First-principles data

When the (111) surface plane of EuH2 (europium dihydride) (Pnma) is calculated with r2SCAN meta-GGA, the surface energy is 0.69 J/m2.
We ran r2SCAN+rVV10 on the (010) surface of SnSiSe2 (Pmc21) and found that its surface energy is 0.43 J/m2.
We ran r2SCAN meta-GGA on the Rh16Pt7Cu (100) surface (Cm) and found that its surface energy is 2.48 J/m2.
We ran r2SCAN+rVV10 on the Ce2FeRu3 (01-12) surface (R-3m) and found that its surface energy is 1.90 J/m2.
When the (001) surface of SnGeS2 (Pmc21) is calculated with r2SCAN+rVV10, the surface energy is 0.29 J/m2.
When the (100) surface of Gd3GaN (Pm-3m) is calculated with r2SCAN meta-GGA, the surface energy is 1.07 J/m2.
When the Nb2AlB6 (10-12) surface (P6/mmm) is calculated with r2SCAN meta-GGA, the surface energy is 2.23 J/m2.
We ran r2SCAN meta-GGA on the (001) surface of Ba3P2 (I-42d) and found that its surface energy is 0.49 J/m2.